First-principles data

We ran scalar-relativistic LDA on the Zn–Nb pair (neutral atoms, isolated) (lowest electronic state found, relative to the separate atoms) (remark: not checked against measurements) and found that its interaction energy (0.3 Å apart) is 7877.2 eV, its interaction energy (0.35 Å apart) is 5298.3 eV, its interaction energy (0.4 Å apart) is 3676.0 eV, its interaction energy (0.45 Å apart) is 2617.1 eV, its interaction energy (0.5 Å apart) is 1922.6 eV and its interaction energy (0.6 Å apart) is 1045.9 eV.
We ran scalar-relativistic CCSD(T) on the B–Kr pair (neutral atoms, isolated) (lowest electronic state found, relative to the separate atoms) (remark: not checked against measurements) and found that its interaction energy (0.9 Å apart) is 68.99 eV, its interaction energy (1 Å apart) is 45.10 eV, its interaction energy (1.1 Å apart) is 29.45 eV, its interaction energy (1.2 Å apart) is 19.34 eV, its interaction energy (1.3 Å apart) is 12.85 eV and its interaction energy (1.4 Å apart) is 8.693 eV.
When an isolated pair of neutral Cu and Ag atoms (lowest electronic state found, relative to the separate atoms) is calculated with scalar-relativistic LDA (remark: not checked against measurements), the interaction energy (0.7 Å apart) is 604.7 eV, the interaction energy (0.8 Å apart) is 361.8 eV, the interaction energy (0.9 Å apart) is 225.2 eV, the interaction energy (1 Å apart) is 142.1 eV, the interaction energy (1.1 Å apart) is 89.63 eV and the interaction energy (1.2 Å apart) is 56.09 eV.
When the C–Co pair (neutral atoms, isolated) (lowest electronic state found, relative to the separate atoms) is calculated with scalar-relativistic LDA (remark: not checked against measurements), the interaction energy (0.1 Å apart) is 11463.2 eV, the interaction energy (0.125 Å apart) is 7977.4 eV, the interaction energy (0.15 Å apart) is 5799.9 eV, the interaction energy (0.2 Å apart) is 3306.4 eV, the interaction energy (0.25 Å apart) is 2028.9 eV and the interaction energy (0.3 Å apart) is 1326.1 eV.
We ran scalar-relativistic ωB97M-V on the Cu–Ga pair (neutral atoms, isolated) (lowest electronic state found, relative to the separate atoms) (remark: not checked against measurements) and found that its interaction energy (2 Å apart) is -1.389 eV.
When the Si–Sb pair (neutral atoms, isolated) (lowest electronic state found, relative to the separate atoms) is calculated with scalar-relativistic Hartree-Fock (remark: not checked against measurements), the interaction energy (1.3 Å apart) is 37.24 eV, the interaction energy (1.4 Å apart) is 25.38 eV, the interaction energy (1.5 Å apart) is 16.95 eV, the interaction energy (1.6 Å apart) is 10.95 eV, the interaction energy (1.8 Å apart) is 3.880 eV and the interaction energy (2 Å apart) is 0.844 eV.
We ran scalar-relativistic MP2 on an isolated pair of neutral As and Sr atoms (lowest electronic state found, relative to the separate atoms) (remark: not checked against measurements) and found that its interaction energy (0.9 Å apart) is 241.0 eV, its interaction energy (1 Å apart) is 159.7 eV, its interaction energy (1.1 Å apart) is 107.3 eV, its interaction energy (1.2 Å apart) is 72.08 eV, its interaction energy (1.3 Å apart) is 48.51 eV and its interaction energy (1.4 Å apart) is 32.79 eV.
When the Ni–Pt pair (neutral atoms, isolated) (lowest electronic state found, relative to the separate atoms) is calculated with scalar-relativistic PBE0 (remark: not checked against measurements; lacks spin-orbit coupling, which matters here), the interaction energy (1 Å apart) is 153.9 eV, the interaction energy (1.1 Å apart) is 94.37 eV, the interaction energy (1.2 Å apart) is 57.99 eV, the interaction energy (1.3 Å apart) is 35.35 eV, the interaction energy (1.4 Å apart) is 21.07 eV and the interaction energy (1.5 Å apart) is 11.89 eV.
We ran scalar-relativistic LDA on the N–Ne pair (neutral atoms, isolated) (lowest electronic state found, relative to the separate atoms) (remark: not checked against measurements) and found that its interaction energy (0.07 Å apart) is 9165.5 eV, its interaction energy (0.1 Å apart) is 5461.7 eV, its interaction energy (0.125 Å apart) is 3831.2 eV, its interaction energy (0.15 Å apart) is 2812.8 eV, its interaction energy (0.2 Å apart) is 1679.4 eV and its interaction energy (0.25 Å apart) is 1108.2 eV.
When an isolated pair of neutral Ne and Kr atoms (lowest electronic state found, relative to the separate atoms) is calculated with scalar-relativistic MP2 (remark: the same calculation in r2SCAN missed its lab check on noble gases' repulsion below 80 eV), the interaction energy (1.6 Å apart) is 9.010 eV, the interaction energy (1.8 Å apart) is 4.502 eV, the interaction energy (2 Å apart) is 2.177 eV, the interaction energy (2.2 Å apart) is 1.024 eV, the interaction energy (2.4 Å apart) is 0.466 eV and the interaction energy (2.6 Å apart) is 0.203 eV.
We ran scalar-relativistic r²SCAN on an isolated neutral La–La atom pair (lowest electronic state found, relative to the separate atoms) (remark: not checked against measurements) and found that its interaction energy (0.8 Å apart) is 777.8 eV, its interaction energy (0.9 Å apart) is 493.6 eV, its interaction energy (1 Å apart) is 326.2 eV and its interaction energy (1.1 Å apart) is 223.4 eV.
When the Ge–Sn pair (neutral atoms, isolated) (lowest electronic state found, relative to the separate atoms) is calculated with scalar-relativistic LDA (remark: not checked against measurements), the interaction energy (2.2 Å apart) is -2.933 eV.
We ran scalar-relativistic ωB97M-V on the La–Bi pair (neutral atoms, isolated) (lowest electronic state found, relative to the separate atoms) (remark: not checked against measurements; lacks spin-orbit coupling, which matters here) and found that its interaction energy (2 Å apart) is 7.994 eV, its interaction energy (2.2 Å apart) is 2.103 eV, its interaction energy (2.4 Å apart) is -0.842 eV and its interaction energy (2.6 Å apart) is -2.023 eV.
We ran scalar-relativistic ωB97M-V on the Sn–La pair (neutral atoms, isolated) (lowest electronic state found, relative to the separate atoms) (remark: not checked against measurements) and found that its interaction energy (0.35 Å apart) is 10077.3 eV, its interaction energy (0.4 Å apart) is 7030.3 eV, its interaction energy (0.45 Å apart) is 5031.2 eV, its interaction energy (0.5 Å apart) is 3691.7 eV, its interaction energy (0.6 Å apart) is 2032.1 eV and its interaction energy (0.7 Å apart) is 1208.1 eV.
We ran scalar-relativistic r²SCAN on an isolated pair of neutral Se and La atoms (lowest electronic state found, relative to the separate atoms) (remark: not checked against measurements) and found that its interaction energy (0.3 Å apart) is 11101.4 eV, its interaction energy (0.35 Å apart) is 7540.7 eV, its interaction energy (0.4 Å apart) is 5169.1 eV, its interaction energy (0.45 Å apart) is 3648.3 eV, its interaction energy (0.5 Å apart) is 2668.1 eV and its interaction energy (0.6 Å apart) is 1530.2 eV.
When the Ne–Nb pair (neutral atoms, isolated) (lowest electronic state found, relative to the separate atoms) is calculated with scalar-relativistic MP2 (remark: not checked against measurements), the interaction energy (2.2 Å apart) is 0.353 eV, the interaction energy (2.4 Å apart) is 0.175 eV and the interaction energy (2.6 Å apart) is 0.100 eV.
We ran scalar-relativistic CCSD(T) on an isolated neutral Li–Li atom pair (lowest electronic state found, relative to the separate atoms) (remark: not checked against measurements; less sure, as one determinant describes the pair poorly) and found that its interaction energy (0.7 Å apart) is 17.86 eV, its interaction energy (0.8 Å apart) is 11.73 eV, its interaction energy (0.9 Å apart) is 8.121 eV, its interaction energy (1 Å apart) is 5.898 eV, its interaction energy (1.1 Å apart) is 4.438 eV and its interaction energy (1.2 Å apart) is 3.397 eV.
We ran scalar-relativistic PBE0 on the In–Au pair (neutral atoms, isolated) (lowest electronic state found, relative to the separate atoms) (remark: not checked against measurements) and found that its interaction energy (0.9 Å apart) is 497.3 eV, its interaction energy (1 Å apart) is 316.7 eV, its interaction energy (1.1 Å apart) is 204.7 eV, its interaction energy (1.2 Å apart) is 133.6 eV, its interaction energy (1.3 Å apart) is 87.71 eV and its interaction energy (1.4 Å apart) is 56.71 eV.
We ran scalar-relativistic PBE0 on the Rb–Tc pair (neutral atoms, isolated) (lowest electronic state found, relative to the separate atoms) (remark: not checked against measurements) and found that its interaction energy (1.4 Å apart) is 34.66 eV, its interaction energy (1.5 Å apart) is 22.69 eV, its interaction energy (1.6 Å apart) is 14.62 eV, its interaction energy (1.8 Å apart) is 5.888 eV, its interaction energy (2 Å apart) is 2.461 eV and its interaction energy (2.2 Å apart) is 1.147 eV.
We ran scalar-relativistic Hartree-Fock on the Si–Xe pair (neutral atoms, isolated) (lowest electronic state found, relative to the separate atoms) (remark: not checked against measurements) and found that its interaction energy (2 Å apart) is 4.777 eV, its interaction energy (2.2 Å apart) is 2.457 eV, its interaction energy (2.4 Å apart) is 1.298 eV, its interaction energy (2.6 Å apart) is 0.701 eV and its interaction energy (2.8 Å apart) is 0.384 eV.
When the Fe–Cd pair (neutral atoms, isolated) (lowest electronic state found, relative to the separate atoms) is calculated with scalar-relativistic PBE0 (remark: not checked against measurements), the interaction energy (2.2 Å apart) is 0.782 eV, the interaction energy (2.4 Å apart) is 0.251 eV and the interaction energy (2.6 Å apart) is 0.066 eV.
We ran scalar-relativistic CCSD(T) on the P–Pd pair (neutral atoms, isolated) (lowest electronic state found, relative to the separate atoms) (remark: not checked against measurements) and found that its interaction energy (0.25 Å apart) is 7490.3 eV, its interaction energy (0.3 Å apart) is 4955.5 eV, its interaction energy (0.35 Å apart) is 3452.4 eV, its interaction energy (0.4 Å apart) is 2427.7 eV, its interaction energy (0.45 Å apart) is 1734.8 eV and its interaction energy (0.5 Å apart) is 1271.8 eV.
We ran scalar-relativistic ωB97M-V on the As–La pair (neutral atoms, isolated) (lowest electronic state found, relative to the separate atoms) (remark: not checked against measurements) and found that its interaction energy (1.3 Å apart) is 65.77 eV, its interaction energy (1.4 Å apart) is 43.91 eV, its interaction energy (1.5 Å apart) is 28.60 eV, its interaction energy (1.6 Å apart) is 17.83 eV, its interaction energy (1.8 Å apart) is 5.463 eV and its interaction energy (2 Å apart) is -0.180 eV.
When the Li–V pair (neutral atoms, isolated) (lowest electronic state found, relative to the separate atoms) is calculated with scalar-relativistic Hartree-Fock (remark: not checked against measurements), the interaction energy (2.2 Å apart) is 0.770 eV.
We ran scalar-relativistic ωB97M-V on an isolated pair of neutral Si and P atoms (lowest electronic state found, relative to the separate atoms) (remark: not checked against measurements) and found that its interaction energy (0.4 Å apart) is 1031.3 eV, its interaction energy (0.45 Å apart) is 778.9 eV, its interaction energy (0.5 Å apart) is 573.7 eV, its interaction energy (0.6 Å apart) is 324.8 eV, its interaction energy (0.7 Å apart) is 196.4 eV and its interaction energy (0.8 Å apart) is 125.5 eV.
We ran scalar-relativistic MP2 on the Zr–Bi pair (neutral atoms, isolated) (lowest electronic state found, relative to the separate atoms) (remark: not checked against measurements; lacks spin-orbit coupling, which matters here) and found that its interaction energy (1.1 Å apart) is 197.9 eV, its interaction energy (1.2 Å apart) is 133.3 eV, its interaction energy (1.3 Å apart) is 90.47 eV, its interaction energy (1.4 Å apart) is 61.37 eV, its interaction energy (1.5 Å apart) is 41.54 eV and its interaction energy (1.6 Å apart) is 28.03 eV.
When an isolated pair of neutral Ba and W atoms (lowest electronic state found, relative to the separate atoms) is calculated with scalar-relativistic PBE0 (remark: not checked against measurements; lacks spin-orbit coupling, which matters here), the interaction energy (1.2 Å apart) is 133.7 eV, the interaction energy (1.3 Å apart) is 87.46 eV, the interaction energy (1.4 Å apart) is 57.35 eV, the interaction energy (1.5 Å apart) is 37.09 eV, the interaction energy (1.6 Å apart) is 23.46 eV and the interaction energy (1.8 Å apart) is 8.648 eV.
We ran scalar-relativistic CCSD(T) on an isolated pair of neutral Ga and Hf atoms (lowest electronic state found, relative to the separate atoms) (remark: not checked against measurements; lacks spin-orbit coupling, which matters here) and found that its interaction energy (1 Å apart) is 166.8 eV, its interaction energy (1.1 Å apart) is 106.0 eV, its interaction energy (1.2 Å apart) is 68.15 eV, its interaction energy (1.3 Å apart) is 44.05 eV, its interaction energy (1.4 Å apart) is 28.69 eV and its interaction energy (1.5 Å apart) is 18.74 eV.
We ran scalar-relativistic ωB97M-V on the Ga–Hg pair (neutral atoms, isolated) (lowest electronic state found, relative to the separate atoms) (remark: not checked against measurements) and found that its interaction energy (1.4 Å apart) is 34.90 eV, its interaction energy (1.5 Å apart) is 22.61 eV, its interaction energy (1.6 Å apart) is 14.65 eV, its interaction energy (1.8 Å apart) is 6.076 eV, its interaction energy (2 Å apart) is 2.385 eV and its interaction energy (2.2 Å apart) is 0.800 eV.
When the Li–B pair (neutral atoms, isolated) (lowest electronic state found, relative to the separate atoms) is calculated with scalar-relativistic ωB97M-V (remark: not checked against measurements), the interaction energy (0.25 Å apart) is 306.2 eV, the interaction energy (0.3 Å apart) is 211.5 eV, the interaction energy (0.35 Å apart) is 149.5 eV, the interaction energy (0.4 Å apart) is 107.8 eV, the interaction energy (0.45 Å apart) is 79.22 eV and the interaction energy (0.5 Å apart) is 59.39 eV.
We ran scalar-relativistic ωB97M-V on the Li–Hf pair (neutral atoms, isolated) (lowest electronic state found, relative to the separate atoms) (remark: not checked against measurements) and found that its interaction energy (0.4 Å apart) is 680.1 eV, its interaction energy (0.45 Å apart) is 488.1 eV, its interaction energy (0.5 Å apart) is 356.8 eV and its interaction energy (0.6 Å apart) is 201.7 eV.
When the Cu–Ru pair (neutral atoms, isolated) (lowest electronic state found, relative to the separate atoms) is calculated with scalar-relativistic Hartree-Fock (remark: not checked against measurements), the interaction energy (0.7 Å apart) is 567.8 eV, the interaction energy (0.8 Å apart) is 328.2 eV, the interaction energy (0.9 Å apart) is 199.2 eV, the interaction energy (1 Å apart) is 124.8 eV, the interaction energy (1.1 Å apart) is 79.61 eV and the interaction energy (1.2 Å apart) is 51.55 eV.